Formula & Theory & Remark & E$_m$ of the substitutional Zr–Ru vacancy pair along [0001] [eV] & E$_m$ of the substitutional Zr–Ru vacancy pair along [4$\bar{5}$10] [eV] & Zr interstitial(cy) migration barrier along [4$\bar{5}$10] [eV] \\
\hline
Zr diffusion along the Σ7 (21-30)[0001] symmetric tilt grain boundary in hcp Ru & r2SCAN meta-GGA & this method missed its lab check & 2.77 & 3.96 & 5.14 \\